| Crystal | System | Functional | Shortest adsorbate–surface Ti–Pd distance [Å] | Shortest adsorbate–surface Cl–Pd distance [Å] | Maximum adsorption-induced Ti–Cl bond length change [Å] |
|---|---|---|---|---|---|
| TiCl4 adsorbed on bare Pd(111) | coverage 0.95 per nm², intact | r2SCAN+rVV10 | 2.27 | 2.42 | 0.265 |